Simulation summary

vdW-DF3-opt1 gives TaNbTiN3 [Amm2] (on the lattice of TaNbVN3) a calculated band gap of 0.00 eV.
HSE06 gives NaInGeO4 [I-4] a calculated band gap of 4.16 eV.
GW (G₀W₀@PBE) predicts that half-Heusler CoTiSb (under biaxial strain of +0.75% in the (001) plane) has a calculated band gap of 1.40 eV.
vdW-DF-cx predicts that MgCd4Se5 [R3m] (+2.4% biaxial strain in the (0001) plane) has a calculated band gap of 0.60 eV.
vdW-DF-C09 gives Mo₃Ti [Immm] a calculated band gap of 0.00 eV.
HISS predicts that C [Fd-3m] has a calculated band gap of 6.10 eV. Experimentally, it has a band gap of 5.5 eV (diamond, 300 K).
GW (G₀W₀@r2SCAN) predicts that Au₂RbPSe₄ [I222] (at 1.5 GPa) has a calculated band gap of 2.05 eV.
HISS predicts that IrTlTe₂ [P-3m1] (lattice fixed to that of KIrTe₂) has a calculated band gap of 0.00 eV.
HSE06 gives GaAg₂BSe₄ [I-4] a calculated band gap of 1.92 eV.
r2SCAN+rVV10 gives Al₂CsKSi₂ [P4mm] a calculated band gap of 0.00 eV.
HSE06 predicts that TaKO₃ [Pm-3m] (+1.5% strain along [110], no Poisson relaxation) has a calculated band gap of 3.42 eV. Experimentally, unstrained TaKO3 (perovskite, Pm-3m) has a band gap of 3.5 eV.
PBEsol+D3 gives In₂LiAgSe₄ [I-4] a calculated band gap of 0.77 eV.
LDA predicts that In₄Zn₂Ti₅Zr [I4mm] has a calculated band gap of 0.00 eV.
HSE06+D3(BJ) gives InY₂SbTe₆ [Cm] (lattice fixed to that of Bi₂InSbTe₆) a calculated band gap of 0.75 eV.
DD-r2SCANH predicts that ScSeF [P6₃/mmc] (lattice fixed to that of YSeF) has a calculated band gap of 2.15 eV.
rVV10 gives In2BiSbSe4Te2 [Cm] (remark: doubtful: the gap is so narrow that the bands may be crossed or inverted) a calculated band gap of 0.09 eV.
SCAN+rVV10 predicts that Nb₂S [P4/nmm] has a calculated band gap of 0.00 eV.
WC gives ZnAuMg [Pm] a calculated band gap of 0.00 eV.
HSE06 predicts that MgTe [F-43m] has a calculated band gap of 3.26 eV. Experiment gives MgTe (F-43m) a band gap of 3.4 eV (zincblende, direct, low temperature).
HSE06 gives Cu₂BeBr₂Cl₂ [Fmm2] a calculated band gap of 3.80 eV.
PBEsol+DMFT gives NiBaSe₃ [P6₃/mmc] a calculated band gap of 0.00 eV.
PBEsol gives Cu₂Ca [Imma] (lattice fixed to that of CaAu₂) a calculated band gap of 0.00 eV.
evGW0@PBEsol predicts that Zn5S4Te [R3m] (at 4.5 GPa) has a calculated band gap of 1.39 eV.
r2SCAN+SOC gives AlInNa₂Se₃S [P1] a calculated band gap of 2.65 eV.
PBEsol predicts that PbZn₄GeO₈ [F-43m] (remark: doubtful: the gap is so narrow that the bands may be crossed or inverted) has a calculated band gap of 0.06 eV.
B1WC gives NaYO₂ [R-3m] (lattice fixed to that of YCuO₂) a calculated band gap of 3.19 eV.
r2SCAN+rVV10+SOC predicts that Pb₃SeTe₂ [Immm] (lattice fixed to that of Ba₃SeTe₂) has a calculated band gap of 0.36 eV.
HSE06 gives GaInLi₂Se₄ [I-4] a calculated band gap of 2.85 eV.
DD-r2SCANH+SOC predicts that HgZn5S4Te2 [Cm] has a calculated band gap of 1.55 eV.
LAK gives NbCaBa₂O₆ [C2/m] a calculated band gap of 0.00 eV.
HSEsol gives NiRu₅ [P-6m2] (at 10 GPa) a calculated band gap of 0.00 eV.
PBEsol predicts that ZnBaOSe [Cmcm] (lattice fixed to that of BaZnOS) has a calculated band gap of 1.74 eV.